Computed values

Task: estimate the r2SCAN+rVV10 result for a freestanding HfO2 membrane with (001) faces and 6 cation layers, derived from the polar oIII polymorph (Pca2_1) (polar axis c, with 1 × (O²⁻ added on the positive face and O²⁻ taken off on the negative face) per 26 Å² cell, faces named by its polarization as cut) (remark: not checked against measurements; the film left that phase as it relaxed, and what it became depends on the search).
Answer: mean bond length of oxygen with 2 cation neighbours on the positively polarised face 2.03 Å, average Bader charge of O_2c on the P+ surface -1.28 e, mean bond length of oxygen with 3 cation neighbours on the positively polarised face 2.04 Å, average Bader charge of O_3c on the P+ surface -1.27 e, mean bond length of oxygen with 4 cation neighbours on the positively polarised face 2.23 Å and average Bader charge of O_4c on the P+ surface -1.36 e

Task: estimate the r2SCAN+rVV10 result for a free-standing (201) film of 3 cation layers cut from antipolar orthorhombic (Pbca) ZrO2 (indexed on a 10.1 × 5.3 × 5.1 Å cell, bare) (remark: not checked against measurements; the film left that phase as it relaxed, and what it became depends on the search).
Answer: mean d(M–O_2c) at the surface 2.03 Å, average Bader charge of 2-fold coordinated surface O -1.29 e, mean d(M–O_3c) at the surface 2.16 Å and average Bader charge of 3-fold coordinated surface O -1.30 e

Task: estimate the r2SCAN+rVV10 result for a free-standing (111) film of 5 cation layers cut from polar orthorhombic (Pca21) Hf0.5Zr0.5O2 (polar axis c, Hf and Zr in alternate planes, at -1.5% biaxial strain, with 1 × (OH⁻ added on the positive face and H⁺ added on the negative face) per 44 Å² cell) (remark: not checked against measurements).
Answer: mean bond length of oxygen with 2 cation neighbours on the positively polarised face 2.03 Å, average Bader charge of O_2c on the P+ surface -1.29 e, mean bond length of oxygen with 3 cation neighbours on the positively polarised face 2.15 Å, average Bader charge of O_3c on the P+ surface -1.32 e, mean bond length of oxygen with 4 cation neighbours on the positively polarised face 2.17 Å and average Bader charge of O_4c on the P+ surface -1.34 e

Q: What does r2SCAN+rVV10 give for an unsupported ultrathin film of rutile-phase TiO2 (P42/mnm) consisting of 4 cation planes parallel to (110) ((2×1) surface cell of 38 Å², 1 H2O adsorbed per side) (remark: not checked against measurements)?
A: The mean d(M–O_2c) at the surface is 1.84 Å, the average Bader charge of 2-fold coordinated surface O is -1.08 e, the mean d(M–O_3c) at the surface is 1.97 Å, the average Bader charge of 3-fold coordinated surface O is -1.20 e, the avg. M–H2O bond length (surface H2O, bound to 1 cation) is 2.25 Å and the mean net Bader charge of H2O attached to 1 cation at the surface is 0.04 e.